TaMoSe4 in P-6m2, neutral Ta vacancy, 24-atom cell, from the pure elements; LDA (remark: doubtful: it includes the strain energy of another functional's geometry); defect formation energy: 3.94 eV
InGa2As2Sb in P3m1, neutral Ga-on-In antisite, 24-atom cell, from the pure elements; PBE (remark: doubtful: it includes the strain energy of another functional's geometry); defect formation energy: -0.57 eV
Ba3Sr2Ta2Nb2O15 in P3m1, neutral O vacancy (site 2 of 5), 24-atom cell, from the pure elements; PBE (remark: doubtful: it includes the strain energy of another functional's geometry); defect formation energy: 6.15 eV
SnCd₂S₃ in P3̄m1, neutral Cd antisite on the Sn site, 24-atom host supercell, chemical potentials taken from the elemental phases; r2SCAN; defect formation energy: -0.70 eV
Mg4SSe2Te in Cm, neutral S-on-Te antisite, 32-atom cell, from the pure elements; MACE-MPA-0 (machine-learned potential); defect formation energy: -0.96 eV
HfSi5N8 in I-4, neutral Si vacancy (site 1 of 2), 28-atom cell, from the pure elements; PBE (remark: doubtful: it includes the strain energy of another functional's geometry); defect formation energy: 7.35 eV
2H-molybdenum disulfide, neutral Li at an interstitial site, 24-atom host supercell, S-rich regime; LDA (remark: doubtful: it includes the strain energy of another functional's geometry); defect formation energy: -0.78 eV
SnGeSiN₄ in Cc, neutral N monovacancy (site 1 of 4), 28-atom host supercell, chemical potentials taken from the elemental phases; SevenNet-l3i5+D3(BJ) (machine-learned potential); defect formation energy: 1.74 eV